compound  space group  theory  G_VRH [GPa]  E_Hill [GPa]  elastic stiffness constant C11 [GPa]  elastic stiffness constant C12 [GPa]  elastic stiffness constant C13 [GPa]  elastic stiffness constant C33 [GPa]
Cd5MgSTe5  P3m1  PET-OMat-S (machine-learned potential)  13.13  35.17  54.80  30.02  23.98  62.92